Relaxed structures from a DFT study of a free-standing 0.2 nm thick (100) film of Nb3Al (Pm-3n); 1 atomic layer, both faces Al/Nb-terminated

They can include metastable forms, forms that only their symmetry keeps from distorting, and reference structures, such as a clean host or a free molecule. Many lattices were held, and may come from another functional.

A film (1 Al and 2 Nb atoms), relaxed in PBEsol:
3
Lattice="5.2049 0 0 0 5.2049 0 0 0 15" pbc="T T F"
Al 0 0 7.5
Nb 2.602 1.098 7.5
Nb 2.602 4.107 7.5

A film (1 Al and 2 Nb atoms), relaxed in r2SCAN:
3
Lattice="5.2049 0 0 0 5.2049 0 0 0 15" pbc="T T F"
Al 0 0 7.5
Nb 2.602 1.1 7.5
Nb 2.602 4.105 7.5

A film (1 Al and 2 Nb atoms, net moment 1.4 μB), relaxed in r2SCAN:
3
Lattice="5.2049 0 0 0 5.2049 0 0 0 15" pbc="T T F"
Al 0 0.009 7.5
Nb 2.602 1.114 7.5
Nb 2.602 4.082 7.5
